We ran LDA on t-HfO$_2$:Mg (P42/nmc) with 3.12% Mg on the cation sublattice and 1.56% charge-compensating V_O on the O sublattice (polar-phase (111) in-plane lattice, ε$_∥$ = -1%, this phase in its lowest-energy epitaxial orientation, single quasirandom Hf$_{31}$MgO$_{63}$ supercell) (remark: not checked against measurements; the tetragonal cell is distorted, and is tetragonal only on average) and found that its tr(ε$_∞$)/3 is 5.10.
We ran PBEsol on P42/nmc tetragonal HfO$_2$ containing 3.12% lutetium and 3.12% tantalum on the metal sites (cell and ions relaxed to zero stress, single Hf$_{30}$LuTaO$_{64}$ SQS cell) (remark: not checked against measurements; the cell is held, and may deform if free) and found that its tr(ε$_∞$)/3 is 5.18.
We ran HSE06 on polar orthorhombic (Pca21) ZrO2 with N on 1.56% of the anion sites and F on 1.56% of the anion sites (unstrained Zr$_{32}$O$_{62}$NF supercell) (remark: not checked against measurements) and found that its tr(ε$_∞$)/3 is 4.70.
We ran r2SCAN+rVV10 on polar orthorhombic (Pca21) ZrO2 with La on 6.25% of the cation sites, Y on 6.25% of the cation sites and compensating vacancies on 3.12% of the O sites (stress-free, one quasi-random Zr28La2Y2O62 cell) (remark: not checked against measurements; the polar phase is strongly distorted) and found that its tr(ε$_∞$)/3 is 4.90.
When t-ZrO$_2$:Mg (P42/nmc) with 6.25% Mg on the cation sublattice and 3.12% charge-compensating V_O on the O sublattice (polar-phase (001) in-plane lattice, ε$_∥$ = 0%, this phase in its lowest-energy epitaxial orientation, single quasirandom Zr$_{30}$Mg$_2$O$_{62}$ supercell) is calculated with r2SCAN (remark: not checked against measurements; the tetragonal cell is distorted, and is tetragonal only on average), the tr(ε$_∞$)/3 is 4.89.
We ran HSE06 on monoclinic (P21/c) HfO2 with C on 6.25% of the cation sites (stress-free, one quasi-random Hf30C2O64 cell) (remark: not checked against measurements) and found that its tr(ε$_∞$)/3 is 4.13.
We ran PBEsol on tetragonal (P42/nmc) Hf0.25Zr0.75O2 with Sr on 3.12% of the cation sites and compensating vacancies on 1.56% of the O sites (stress-free, one quasi-random Zr24Hf7SrO63 cell) (remark: not checked against measurements; the tetragonal cell is distorted, and is tetragonal only on average) and found that its tr(ε$_∞$)/3 is 5.42.
When vacancy-compensated Ga-doped Pca2₁ Hf$_{0.5}$Zr$_{0.5}$O$_2$, Ga on 6.25% of cation sites and vacancies on 1.56% of O sites (cell and ions relaxed to zero stress, single Hf$_{15}$Zr$_{15}$Ga$_2$O$_{63}$ SQS cell) is calculated with r2SCAN+rVV10 (remark: not checked against measurements), the tr(ε$_∞$)/3 is 4.83.
When t-ZrO$_2$:Sr (P42/nmc) with 3.12% Sr on the cation sublattice and 1.56% charge-compensating V_O on the O sublattice (polar-phase (111) in-plane lattice, ε$_∥$ = +3%, this phase in its lowest-energy epitaxial orientation, single quasirandom Zr$_{31}$SrO$_{63}$ supercell) is calculated with r2SCAN+rVV10 (remark: not checked against measurements; the tetragonal cell is distorted, and is tetragonal only on average), the tr(ε$_∞$)/3 is 4.93.
When vacancy-compensated Gd-doped Hf$_{0.5}$Zr$_{0.5}$O$_2$ (monoclinic, P21/c) with 18.8% Gd on cation sites and 4.69% vacancies on O sites (cell and ions relaxed to zero stress, single Hf$_{13}$Zr$_{13}$Gd$_6$O$_{61}$ SQS cell) is calculated with HSE06 (remark: not checked against measurements), the tr(ε$_∞$)/3 is 4.23.
When (Y, Ta) co-doped monoclinic Hf$_{0.5}$Zr$_{0.5}$O$_2$ (P21/c) with 12.5% Y and 12.5% Ta on the cation sites (cell and ions relaxed to zero stress, single Hf$_{12}$Zr$_{12}$Y$_4$Ta$_4$O$_{64}$ SQS cell) is calculated with PBEsol (remark: not checked against measurements), the tr(ε$_∞$)/3 is 5.15.
We ran PBEsol on t-ZrO$_2$:Y (P42/nmc) with 6.25% Y on the cation sublattice and 1.56% charge-compensating V_O on the O sublattice (polar-phase (001) in-plane lattice, ε$_∥$ = +2%, this phase in its lowest-energy epitaxial orientation, single quasirandom Zr$_{30}$Y$_2$O$_{63}$ supercell) (remark: not checked against measurements; the tetragonal cell is distorted, and is tetragonal only on average) and found that its tr(ε$_∞$)/3 is 5.26.
When monoclinic (P21/c) ZrO2 with Se on 6.25% of the anion sites (unstrained Zr$_{32}$O$_{60}$Se$_4$ supercell) is calculated with r2SCAN+rVV10 (remark: not checked against measurements), the tr(ε$_∞$)/3 is 5.61.
We ran r2SCAN on vacancy-compensated Eu-doped Pca2₁ Hf$_{0.5}$Zr$_{0.5}$O$_2$, Eu on 18.8% of cation sites and vacancies on 4.69% of O sites (cell and ions relaxed to zero stress, single Hf$_{13}$Zr$_{13}$Eu$_6$O$_{61}$ SQS cell) (remark: not checked against measurements; the polar phase is strongly distorted; a more distorted form of the stress-free polar phase is lower) and found that its tr(ε$_∞$)/3 is 4.68.
We ran LDA on tantalum and nitrogen co-doped monoclinic Hf$_{0.5}$Zr$_{0.5}$O$_2$ (P21/c) with cation-site and anion-site dopant fractions of 3.12% and 1.56% respectively (cell and ions relaxed to zero stress, single Zr$_{16}$Hf$_{15}$TaO$_{63}$N SQS cell) (remark: not checked against measurements) and found that its tr(ε$_∞$)/3 is 5.23.
We ran r2SCAN+rVV10 on P42/nmc tetragonal ZrO$_2$ containing 12.5% lutetium and 12.5% tantalum on the metal sites (cell and ions relaxed to zero stress, single Zr$_{24}$Lu$_4$Ta$_4$O$_{64}$ SQS cell) (remark: not checked against measurements) and found that its tr(ε$_∞$)/3 is 5.03.